Q: What does isotropic Eliashberg theory in r²SCAN give for the zirconium molybdenum carbide Zr2Mo2C3 in R-3m?
A: The superconducting T_c within the isotropic approximation to Eliashberg theory is 7.8 K.

Q: What does isotropic Eliashberg theory in r²SCAN give for the scandium zirconium nitride ScZr4N4 in C2/m?
A: The superconducting T_c within the isotropic approximation to Eliashberg theory is 5.2 K.